Compound  Symmetry  Theory  Result
CuClF₂  P1̄, No. 2  r2SCAN+rVV10  mean Bader basin volume (Cu) 10.0 Å³; mean Bader basin volume (Cl) 27.3 Å³; mean Bader basin volume (F) 13.8 Å³
Hg₂NaK₃F₉  P3̄m1, No. 164  DFT (r2SCAN)  mean Bader basin volume (K) 21.5 Å³; mean Bader basin volume (Na) 7.2 Å³; mean Bader basin volume (Hg) 16.1 Å³; mean Bader basin volume (F) 16.6 Å³
Mn₁₁Ge₈  Pnma, No. 62  DFT (r2SCAN)  mean Bader basin volume (Mn) 11.7 Å³; mean Bader basin volume (Ge) 17.4 Å³
RbCe2Br6  C2/c  r2SCAN+U  mean Bader basin volume (Rb) 30.0 Å³; mean Bader basin volume (Ce) 23.4 Å³; mean Bader basin volume (Br) 44.7 Å³